- tetragonal MnNi₉Ge₂ (P4/mmm, #123): DFT-r2SCAN electrons per atom (filled shells, Mn 3d) 5.7, band centre from the Fermi level (filled shells, Mn 3d) -2.65 eV, electrons per atom (filled shells, Ni 3d) 8.8, band centre from the Fermi level (filled shells, Ni 3d) -2.13 eV, electrons per atom (filled shells, Ge 4s) 1.5, band centre from the Fermi level (filled shells, Ge 4s) -9.84 eV
- rhombohedral MgFe₂PdO₆ (R3, #146): r²SCAN+U electrons per atom (filled shells, Fe 3d) 5.6, band centre from the valence band top (filled shells, Fe 3d) -5.72 eV, electrons per atom (filled shells, Pd 4d) 7.9, band centre from the valence band top (filled shells, Pd 4d) -3.66 eV, electrons per atom (filled shells, O 2p) 5.1, band centre from the valence band top (filled shells, O 2p) -2.92 eV
- Ni8GaGe2 (C2/m): DFT-r2SCAN electrons per atom (filled shells, Ni 3d) 8.9, band centre from the Fermi level (filled shells, Ni 3d) -1.93 eV, electrons per atom (filled shells, Ga 4s) 1.3, band centre from the Fermi level (filled shells, Ga 4s) -7.74 eV, electrons per atom (filled shells, Ga 4p) 2.6, band centre from the Fermi level (filled shells, Ga 4p) -4.12 eV
- Na4CdZnSi4O12 (C2): DFT-r2SCAN electrons per atom (filled shells, Cd 4d) 9.9, band centre from the valence band top (filled shells, Cd 4d) -6.02 eV, electrons per atom (filled shells, Zn 3d) 9.9, band centre from the valence band top (filled shells, Zn 3d) -3.65 eV, electrons per atom (filled shells, Si 3p) 0.9, band centre from the valence band top (filled shells, Si 3p) -4.10 eV
- rhombohedral MgIn₆Cl₈ (R-3, #148): r²SCAN+rVV10 electrons per atom (filled shells, In 5s) 1.8, band centre from the valence band top (filled shells, In 5s) -2.25 eV, electrons per atom (filled shells, In 5p) 0.9, electrons per atom (filled shells, Cl 3p) 5.5, band centre from the valence band top (filled shells, Cl 3p) -2.92 eV
- hexagonal Pt₆In₅B₂ (P-62m, #189): DFT-r2SCAN electrons per atom (filled shells, Pt 5d) 8.9, band centre from the Fermi level (filled shells, Pt 5d) -4.36 eV, electrons per atom (filled shells, In 5s) 1.2, band centre from the Fermi level (filled shells, In 5s) -6.13 eV, electrons per atom (filled shells, In 5p) 1.9, band centre from the Fermi level (filled shells, In 5p) -4.32 eV
- triclinic C₁₄H₉Cl₂N (P-1, #2): r²SCAN+rVV10 electrons per atom (filled shells, Cl 3p) 5.1, band centre from the valence band top (filled shells, Cl 3p) -3.22 eV
- hexagonal LaRh₂Al₃ (P6/mmm, #191): DFT-r2SCAN electrons per atom (filled shells, Al 3p) 2.1, band centre from the Fermi level (filled shells, Al 3p) -3.43 eV
- tetragonal La₂CuAgAs₂O₂ (P-4m2, #115): DFT-r2SCAN electrons per atom (filled shells, Ag 4d) 9.7, band centre from the Fermi level (filled shells, Ag 4d) -5.11 eV, electrons per atom (filled shells, As 4s) 1.7, band centre from the Fermi level (filled shells, As 4s) -10.85 eV, electrons per atom (filled shells, As 4p) 4.0, band centre from the Fermi level (filled shells, As 4p) -2.56 eV
- monoclinic Cs₄MoF₇ (C2/m, #12): r²SCAN+U electrons per atom (filled shells, Cs 5p) 5.9, band centre from the valence band top (filled shells, Cs 5p) -6.98 eV, electrons per atom (filled shells, Mo 4d) 3.9, band centre from the valence band top (filled shells, Mo 4d) -2.53 eV, electrons per atom (filled shells, F 2p) 5.7, band centre from the valence band top (filled shells, F 2p) -3.32 eV
- (C8H14N2)Br2 (P-1): r²SCAN+rVV10 electrons per atom (filled shells, Br 4p) 5.7, band centre from the valence band top (filled shells, Br 4p) -0.57 eV
- monoclinic YbBO₂(OH) (P2₁/c, #14): DFT-r2SCAN electrons per atom (filled shells, B 2p) 1.0, band centre from the Fermi level (filled shells, B 2p) -9.30 eV, electrons per atom (filled shells, O 2p) 4.5, band centre from the Fermi level (filled shells, O 2p) -7.76 eV
- hexagonal MoFeP (P-62m, #189): DFT-r2SCAN electrons per atom (filled shells, Mo 4d) 5.5, band centre from the Fermi level (filled shells, Mo 4d) -3.05 eV, electrons per atom (filled shells, Fe 3d) 6.9, band centre from the Fermi level (filled shells, Fe 3d) -2.36 eV, electrons per atom (filled shells, P 3p) 3.5, band centre from the Fermi level (filled shells, P 3p) -5.65 eV
- MgPtGa2 (Cmcm): DFT-r2SCAN electrons per atom (filled shells, Pt 5d) 9.1, band centre from the Fermi level (filled shells, Pt 5d) -4.05 eV, electrons per atom (filled shells, Ga 4s) 1.2, band centre from the Fermi level (filled shells, Ga 4s) -6.68 eV, electrons per atom (filled shells, Ga 4p) 2.4, band centre from the Fermi level (filled shells, Ga 4p) -3.74 eV
- monoclinic LaC₂ (C2/c, #15): DFT-r2SCAN electrons per atom (filled shells, La 5d) 1.7, band centre from the Fermi level (filled shells, La 5d) -3.54 eV, electrons per atom (filled shells, La 4f) 0.2, band centre from the Fermi level (filled shells, La 4f) -2.66 eV, electrons per atom (filled shells, C 2p) 3.0, band centre from the Fermi level (filled shells, C 2p) -4.38 eV
- BaCeP2 (R-3m): r²SCAN+rVV10 electrons per atom (filled shells, Ba 5p) 6.0, band centre from the valence band top (filled shells, Ba 5p) -12.51 eV, electrons per atom (filled shells, Ce 5d) 2.3, electrons per atom (filled shells, Ce 4f) 1.0, band centre from the valence band top (filled shells, Ce 4f) -0.41 eV, electrons per atom (filled shells, P 3p) 4.1
- orthorhombic Ru₅CuAl₆ (Immm, #71): DFT-r2SCAN electrons per atom (filled shells, Ru 4d) 7.7, band centre from the Fermi level (filled shells, Ru 4d) -2.12 eV, electrons per atom (filled shells, Cu 3d) 9.7, band centre from the Fermi level (filled shells, Cu 3d) -3.44 eV, electrons per atom (filled shells, Al 3p) 2.0, band centre from the Fermi level (filled shells, Al 3p) -3.82 eV
- hexagonal Al₄SiC₄ (P6₃mc, #186): DFT-r2SCAN electrons per atom (filled shells, Al 3p) 1.5, electrons per atom (filled shells, Si 3p) 2.0, electrons per atom (filled shells, C 2p) 3.9, band centre from the valence band top (filled shells, C 2p) -3.21 eV
- tetragonal BaPd₂As₂ (I4/mmm, #139): DFT-r2SCAN electrons per atom (filled shells, Ba 5p) 6.0, band centre from the Fermi level (filled shells, Ba 5p) -13.24 eV, electrons per atom (filled shells, Pd 4d) 9.3, band centre from the Fermi level (filled shells, Pd 4d) -3.05 eV, electrons per atom (filled shells, As 4s) 1.7, band centre from the Fermi level (filled shells, As 4s) -11.05 eV
- C6H4N2O2S3 (P21/c): r²SCAN+rVV10 electrons per atom (filled shells, C 2p) 2.8, band centre from the valence band top (filled shells, C 2p) -4.47 eV, electrons per atom (filled shells, H 1s) 0.7, band centre from the valence band top (filled shells, H 1s) -6.13 eV, electrons per atom (filled shells, O 2p) 4.8, band centre from the valence band top (filled shells, O 2p) -3.24 eV
- monoclinic La₄NiSb (P2₁/m, #11): DFT-r2SCAN electrons per atom (filled shells, La 5d) 2.2, band centre from the Fermi level (filled shells, La 5d) -1.60 eV, electrons per atom (filled shells, La 4f) 0.1, band centre from the Fermi level (filled shells, La 4f) -1.42 eV, electrons per atom (filled shells, Ni 3d) 8.8, band centre from the Fermi level (filled shells, Ni 3d) -2.25 eV
- monoclinic C₇H₄Cl₄FGaO (P2₁/m, #11): r²SCAN+rVV10 electrons per atom (filled shells, Ga 4s) 0.8, band centre from the valence band top (filled shells, Ga 4s) -8.00 eV, electrons per atom (filled shells, Ga 4p) 0.9, band centre from the valence band top (filled shells, Ga 4p) -2.88 eV, electrons per atom (filled shells, H 1s) 0.7, band centre from the valence band top (filled shells, H 1s) -5.12 eV
- monoclinic CsLa₃CCl₆ (C2/m, #12): r²SCAN+rVV10 electrons per atom (filled shells, Cs 5p) 6.0, band centre from the valence band top (filled shells, Cs 5p) -10.59 eV, electrons per atom (filled shells, La 5d) 1.7, band centre from the valence band top (filled shells, La 5d) -4.17 eV, electrons per atom (filled shells, La 4f) 0.2, band centre from the valence band top (filled shells, La 4f) -3.93 eV
- monoclinic Li₄PdGeO₆ (C2, #5): DFT-r2SCAN electrons per atom (filled shells, O 2p) 5.1, band centre from the valence band top (filled shells, O 2p) -2.62 eV
- Y3Si5ON9 (Pbcm): DFT-r2SCAN electrons per atom (filled shells, N 2p) 4.5, band centre from the valence band top (filled shells, N 2p) -3.11 eV
- tetragonal Ti₂V₂Ru (I4/mmm, #139): DFT-r2SCAN electrons per atom (filled shells, Ti 3d) 2.9, band centre from the Fermi level (filled shells, Ti 3d) -1.87 eV, electrons per atom (filled shells, V 3d) 3.9, band centre from the Fermi level (filled shells, V 3d) -1.55 eV, electrons per atom (filled shells, Ru 4d) 7.4, band centre from the Fermi level (filled shells, Ru 4d) -2.76 eV
- RhAu2Zn2 (Cmmm): DFT-r2SCAN electrons per atom (filled shells, Rh 4d) 8.8, band centre from the Fermi level (filled shells, Rh 4d) -2.24 eV, electrons per atom (filled shells, Au 5d) 9.8, band centre from the Fermi level (filled shells, Au 5d) -4.54 eV, electrons per atom (filled shells, Zn 3d) 10, band centre from the Fermi level (filled shells, Zn 3d) -7.34 eV
- La5Ge3N9 (Aea2): DFT-r2SCAN electrons per atom (filled shells, La 5d) 1.3, band centre from the valence band top (filled shells, La 5d) -2.19 eV, electrons per atom (filled shells, La 4f) 0.2, band centre from the valence band top (filled shells, La 4f) -1.32 eV, electrons per atom (filled shells, Ge 4s) 0.8, band centre from the valence band top (filled shells, Ge 4s) -9.66 eV
- tetragonal NaPuW₂O₈ (I-4, #82): r²SCAN+U electrons per atom (filled shells, O 2p) 4.8, band centre from the valence band top (filled shells, O 2p) -4.46 eV
- monoclinic La₆CoIrAu₂ (P2₁/c, #14): DFT-r2SCAN electrons per atom (filled shells, La 5d) 2.1, band centre from the Fermi level (filled shells, La 5d) -1.93 eV, electrons per atom (filled shells, La 4f) 0.2, band centre from the Fermi level (filled shells, La 4f) -1.81 eV, electrons per atom (filled shells, Co 3d) 8.0, band centre from the Fermi level (filled shells, Co 3d) -1.72 eV
- orthorhombic Mg₃Ir (Pnma, #62): DFT-r2SCAN electrons per atom (filled shells, Ir 5d) 8.9, band centre from the Fermi level (filled shells, Ir 5d) -2.27 eV
- orthorhombic Ti₂TaGe₆ (C222, #21): DFT-r2SCAN electrons per atom (filled shells, Ge 4p) 2.7, band centre from the Fermi level (filled shells, Ge 4p) -3.79 eV